First-principles data

With PBEsol + Landauer transport, we obtain for the Σ19 (331)[1-10] symmetric tilt grain boundary in fluorite NiSi2 (remark: the same calculation in r2SCAN missed its lab check on pure metals' clean boundaries) a specific resistance of 1.84 fΩ m², a mean electron reflection probability of 52.1 % and a Landauer conductance per area of 0.2837 ×10¹⁵ S/m².
Calculations on B-substituted rutile TiO2 (12-f.u. supercell, 2 B_Ti, 1 oxygen vacancy) (lowest-energy configuration found, relaxed to zero stress, space group P1, ideal rutile axes with a ≤ b, single domain at 0 K and constant strain) with LDA (remark: the same calculation in r2SCAN+rVV10 missed its lab check; the rutile cell is partly reconstructed; the rutile cell can't hold a distortion that may lower it; the cell is polar, so this may be a frozen ferroelectric's response; undoped rutile TiO2 comes out much too soft) yield a permittivity between fields of ±1 MV/cm (along c) of 68.3, a polarization induced by 1 MV/cm (along c) of 5.96 μC/cm² and an energy density stored at 1 MV/cm (along c) of 2.95 J/cm³.
Calculations on the point defect Be_Mo in 2H-molybdenum disulfide with HSE06 (remark: a charge may not be stable; a further charge may be stable) yield a lowest stable charge of -2 e.
Calculations on polar orthorhombic (Pca21) HfO2 with Sc on 6.25% of the cation sites and Ta on 6.25% of the cation sites (σ = 0, one Hf28Sc2Ta2O64 SQS supercell, coherent polarization reversal with polar/spacer layer exchange) with PBEsol (remark: the same calculation in r2SCAN+rVV10 missed its lab check; real films switch at far lower fields) yield an intrinsic coercive field from the path's steepest slope (forward) of 15.7 MV/cm and an intrinsic coercive field from the path's steepest slope (backward) of 15.2 MV/cm.
With PBEsol, we obtain for polar orthorhombic (Pca21) HfO2 with Ce on 6.25% of the cation sites ((111) layer under equibiaxial strain of -1%, one Hf30Ce2O64 special quasi-random cell, domain-wall-free polarization reversal through the tetragonal phase) (remark: the same calculation in r2SCAN+rVV10 missed its lab check; real films switch at far lower fields) an intrinsic coercive field from the path's steepest slope (forward) of 14.9 MV/cm and an intrinsic coercive field from the path's steepest slope (backward) of 15.1 MV/cm.
Calculations on an O vacancy near the interface of amorphous Al2O3 on amorphous SiO2 (2.1 Å into the amorphous Al2O3 from interface 2, at a site bonded to 3 Al) with HISS (remark: one site in one model; includes a wider rearrangement of the stack; not converged with the cell's size; a lower structure may be missing; the same calculation in HSE06 missed its lab check) yield an effective correlation energy U (charge +1) of -1.12 eV.
Calculations on near-surface N out-diffusion in Ir(111) (N_sub → N_ads between lowest-energy sites, starting depth ≤ 2.15 Å, weakest-bound of 3 adatoms per cell (5.2 nm⁻²), the rest coadsorbed) with BEEF-vdW on rescaled rev-vdW-DF2 geometries (remark: not checked against measurements) yield an overall barrier (without zero-point energy) of 0.48 eV.
With ωB97X-D3(BJ), we obtain for an intermediate of the gas-phase ligand exchange Ir(acac)(CO)2 + SiH2Cl2 → IrCl(CO)2 + SiH2ClOC(CH3)(CHC(CH3)(O)) (singlet, with both the old and the new bonds; acac: acetylacetonate) a Si-O distance (bond that the reaction forms) of 1.89 Å and a Si-O Mayer bond order (bond that the reaction forms) of 0.55.
With r2SCAN-D4/SMD//B3LYP-D4, we obtain for the aqueous cleavage of the Ge-Ge bond of Ge(GeH3)(OH)2-GeH3 (a cluster model of germanium) by water (3 further explicit waters, in pure water, associative path) (remark: this method missed its lab check; ωB97M-V's barriers for Ge and SiGe are far above those from measured etch rates) a Gibbs energy barrier at 25 °C (largest rise from the reactants or any minimum reached first) of 122.1 kJ/mol and a log10 of the Eyring rate per bond in s⁻¹ (25 °C, in pure water) of -8.6.
Calculations on Y2Pd2In (space group P4/mbm) (r2SCAN structure) with HSE06 + Boltzmann transport with a constant mean free path (remark: the same calculation in r2SCAN missed its lab check; a component's sign depends on the scattering that is assumed) yield an ordinary weak-field Hall coefficient at 295 K (negative if electron-like) (field along a) of 2.65 ×10⁻¹⁰ m³/C, an ordinary weak-field Hall coefficient at 295 K (negative if electron-like) (field along c) of -8.39 ×10⁻¹⁰ m³/C and an ordinary weak-field Hall coefficient at 295 K (negative if electron-like) (averaged over directions) of -1.03 ×10⁻¹⁰ m³/C.
Calculations on a Ga atom (bonded to 4 O at 1.82 to 1.87 Å) in amorphous In-Ga-Zn-O (In:Ga:Zn = 2:1:2) (pristine, quenched model 1) with LAK on r2SCAN geometries (remark: such values missed their lab check; a learned potential made the glass) yield a quadrupole coupling C_Q of ⁷¹Ga of 11.1 MHz.
With rev-vdW-DF2, we obtain for C adatom on the Ru(0001) surface with an initial CO areal density of 9.8 nm⁻² (surface cell area 1.02 nm²) a net Bader charge on the adsorbate of -0.54 e, a work function change on adsorption of -0.09 eV and a highest harmonic wavenumber of the adsorbate of 582 cm-1.
With r2SCAN with semicore states, we obtain for an O atom (bonded to 2 Ga and 2 Zn at 1.84 to 2.11 Å) in non-crystalline InGaZnO4 formed by cooling at 270 kelvin per picosecond (pristine, quenched model 2) (remark: such values missed their lab check; a learned potential made the glass; the sign means little, as η is near 1) a quadrupole coupling C_Q of ¹⁷O of -2.50 MHz.
With r2SCAN+rVV10, we obtain for the reaction MoCl5 → MoCl4* + Cl* at a full inhibitor layer of p-toluidine (bound by toluidine → C7H8N* + ½ H2; 2.0 per nm²), less one molecule per cell, on bare W(110) (1.48 nm² cell) (remark: not checked against measurements; other bonds change too) a reaction energy (from the separated reactants to the adsorbed products) of -7.66 eV.
With HSE06 ΔSCF on r2SCAN+rVV10 geometries, we obtain for an O atom (in O2; bonded to O, and to Si of the surface) of reacted O3 (split into O (on Si) and O2 (on Ge and Si)) on H:Si0.5Ge0.5(100)-(2×1) with both atoms of every dimer singly H-terminated (surface concentration Γ = 0.82 nm⁻²) (remark: not checked against measurements; one random arrangement of the alloy; other products may be lower; less sure, as electrons probably drifted into a level that the hole pulls down) a core-level O 1s binding-energy shift (relative to O bonded to 2 O in gaseous O3) of -10.52 eV.
Calculations on As on Si's site in 4H-SiC (space group P63mc) (4H polytype, quasi-cubic (k) Si site, charge +1, no free-carrier scattering, 1e20 defects/cm³, averaged over directions) with PBEsol (partly with r2SCAN force constants) + T-matrix and Boltzmann transport (remark: the same calculation in r2SCAN missed its lab check on dopants that give free carriers; the defect's scattering is probably a little low) yield a lattice thermal conductivity at 300 K (with only the defect's force-constant change) of 413 W/(m K).